{"formula": "gaseous MoO(NMe2)2⁻", "case": "anion of: bis(dimethylamido)oxomolybdenum", "xc": "ωB97M-V//ωB97X-D3(BJ)", "ground-state multiplicity": 2}
{"formula": "gas-phase dissociative ionization e⁻ + Hf(SiMe3)(OMe)3 → Hf(OMe)3⁺ + SiMe3 + 2 e⁻", "xc": "r²SCAN-D4//ωB97X-D3(BJ)", "remark": "not checked against measurements", "thermochemical onset at 0 K [eV]": 8.57}
{"formula": "an isolated pair of neutral As and Re atoms", "case": "lowest electronic state found, the interaction energy over the bare nuclei's repulsion", "xc": "scalar-relativistic r²SCAN", "remark": "not checked against measurements", "ratio of the interatomic potential to the unscreened nuclear Coulomb repulsion at 0.35 Å": 0.0835, "ratio of the interatomic potential to the unscreened nuclear Coulomb repulsion at 0.4 Å": 0.0650, "ratio of the interatomic potential to the unscreened nuclear Coulomb repulsion at 0.45 Å": 0.0515, "ratio of the interatomic potential to the unscreened nuclear Coulomb repulsion at 0.5 Å": 0.0411, "ratio of the interatomic potential to the unscreened nuclear Coulomb repulsion at 0.6 Å": 0.0258, "ratio of the interatomic potential to the unscreened nuclear Coulomb repulsion at 0.7 Å": 0.0166}
{"formula": "intermediate in the aqueous cleavage of the Si-O bond of Si(OH)3-OSiH3 (a cluster model of SiO2) by H2O2 (keeping its O-O bond)", "case": "3 further explicit waters, etchant at 1 mol/L, associative path; at this point: adduct", "xc": "B3LYP-D4/C-PCM", "length of the Si–O bond to the leaving group [Å]": 1.729}
{"formula": "Mn substituting for Al at the (211) twin boundary in θ-CuAl₂", "case": "substituting for Al 1.1 Å from the boundary plane, one solute atom per 0.74 nm²", "xc": "r²SCAN", "remark": "not checked against measurements", "energy change on moving the solute from a substitutional site in bulk CuAl₂ to the segregation site [eV]": -0.42}
{"formula": "C₂H₃⁻ formation by dissociative electron capture in gaseous SiH₂(vinyl) with loss of neutral SiH₂", "xc": "CCSD(T)//ωB97X-D3(BJ)", "remark": "not checked against measurements", "thermochemical onset at 0 K [eV]": 2.49}
{"formula": "cleavage of the CHF₂CHF–F bond in gas-phase CHF₂CHF₂", "case": "parent molecule: 1,1,2,2-tetrafluoroethane", "xc": "CCSD(T)//ωB97X-D3(BJ)", "remark": "not checked against measurements", "bond dissociation energy at 0 K [eV]": 5.09}
{"formula": "amorphous indium gallium oxide with an atomic In:Ga ratio of 2:1", "case": "O atom (bonded to 4 In; 2.40 Å from the defect) at interstitial H (charge +1; as a hydroxyl; nearest metals In at 2.5 Å, In at 2.6 Å, Ga at 2.6 Å, In at 2.6 Å and In at 2.7 Å)", "xc": "r²SCAN", "remark": "such values missed their lab check; a learned potential made the glass", "¹⁷O NMR quadrupolar coupling parameter C_Q [MHz]": 2.65, "EFG tensor asymmetry": 0.39}
{"formula": "CoAl", "sg": "Pm-3m", "case": "free-standing 0.8 nm thick (110) film, 4 atomic layers, with 8.9 Cl atoms/nm² adsorbed in an ordered layer on the top face, 300 K, current along [001]", "xc": "r²SCAN on rescaled PBEsol geometries", "remark": "not checked against measurements; the adsorbed atoms are so close that they probably repel and overlap", "Sharvin conductance per unit width [G₀/nm]": 9.24, "G_ballistic/A [×10¹⁵ S/m²]": 0.897, "ballistic conductance per unit area normalised by its bulk value": 2.16, "electrical conductivity normalized to the bulk value for the same constant relaxation time": 1.46, "ballistic conductance relative to the clean film along the same crystal direction": 1.02}
{"formula": "the gas-phase reaction PtCl2 → PtCl + Cl", "xc": "PBE0-D3(BJ)", "remark": "not checked against measurements; spin-orbit coupling is treated only roughly", "bond dissociation enthalpy, ΔH_298 [kJ mol⁻¹]": 350.8, "ΔS_rxn at 298 K and 1 bar [J/(mol K)]": 136}
{"formula": "am-HfO₂ with a surface OH concentration of 6.7 per nm²", "case": "C atom (bonded to 2 H and 2 C; one of 2 alike) of intact adsorbed butanal, coverage 0.84 per nm²", "xc": "r²SCAN on r²SCAN+rVV10 geometries", "remark": "one small patch, and a learned potential made the glass; a bond of the surface opens", "ground-state Bader charge of C [e]": 0.02, "C Bader charge (core-hole state, incl. hole charge) [e]": -1.08, "core-hole-induced increase in the adsorbate's Bader electron count (overestimates CT)": 0.14, "spread of initial-state C 1s binding-energy shifts over like sites (maximum minus minimum) [eV]": 0.12}
{"formula": "isolated neutral Sr–Sb atom pair", "case": "lowest electronic state found, the interaction energy over the bare nuclei's repulsion", "xc": "scalar-relativistic r²SCAN", "remark": "not checked against measurements", "ratio of the interatomic potential to the unscreened nuclear Coulomb repulsion at 2.2 Å": 0.000148, "ratio of the interatomic potential to the unscreened nuclear Coulomb repulsion at 2.4 Å": 1.51e-05, "ratio of the interatomic potential to the unscreened nuclear Coulomb repulsion at 2.6 Å": -7.04e-05, "ratio of the interatomic potential to the unscreened nuclear Coulomb repulsion at 2.8 Å": -0.000123}
{"formula": "gas-phase dissociation RhCp(PH3)⁺ → Rh(PH3)⁺ + Cp", "xc": "ωB97M-V//ωB97X-D3(BJ)", "remark": "not checked against measurements", "0 K dissociation energy [eV]": 3.49}
{"formula": "beta-trisilicon tetranitride", "sg": "P6₃/m", "case": "Se-for-N substitution, 2c (on the threefold axis) N site, charge +1, no free-carrier scattering, averaged over directions", "xc": "HSE06 (partly with r²SCAN force constants) + T-matrix and Boltzmann transport", "remark": "the same calculation in r2SCAN missed its lab check on dopants that give free carriers; the defect's scattering is probably a little low; this method makes the pure crystal's conductivity far too high", "lattice thermal conductivity at room temperature for a defect concentration of 1 × 10¹⁷ cm⁻³ [W/m·K]": 204, "kL (300 K, defect conc. 1e18 cm⁻³) [W/m·K]": 197, "lattice thermal conductivity κl (300 K, 1e19 defects/cm³) [W/m·K]": 163, "lattice contribution to the thermal conductivity at room temperature with 1 × 10²⁰ defects per cm³ [W/m·K]": 86.1, "lattice thermal conductivity κL (300 K, 1e21 defects/cm³) [W/m·K]": 30.4}
{"formula": "MoO2(acac)2 adsorbed on Mo(110) precovered with 9.1 H per nm²", "case": "1.75 nm² cell, acac: acetylacetonate", "xc": "RPBE//rev-vdW-DF2", "remark": "the same calculation in rev-vdW-DF2 missed its lab check on clean surfaces; an adsorbed state may be short-lived", "change in adsorption energy relative to the clean surface (positive = weaker binding) [eV]": 0.53}
{"formula": "amorphous SiCN:H dielectric whose H atomic fraction is 39% (represented by Si₃₆N₂₂C₂₈H₅₄)", "case": "reaction Si-C + HCl → Si-Cl + H-C of one molecule with one Si-C bond, at one 1.91 Å bond picked as typical, with the attacked Si bonded to 1 N and 3 C, and the leaving C to 4 Si at angles of 99°, 102° and 108° to the bond", "xc": "rev-vdW-DF2 on r²SCAN+rVV10 geometries", "remark": "the same calculation in r2SCAN+rVV10 missed its lab check on reaction energies; the glass is a bond-switching model; the molecule splits at another bond first", "reaction energy ΔE referenced to the isolated molecule and the bare glass, negative if favorable [eV]": 0.36}